Simulation summary

Crystal, System, Theory, q_Bader(Na) [e], Hirshfeld magnetic moment of Na [Bohr magnetons], Spin moment of the whole cell (N↑ − N↓) [Bohr magnetons], r_min(Na–Mo) [Å]
"one Na atom on substrate-free monolayer 1H-MoS2 with a Mo-centred vacancy complex that includes all six S neighbours, three from each face", where the atom settles on the sheet, r2SCAN+rVV10, 0.86, 0.04, 5, 3.53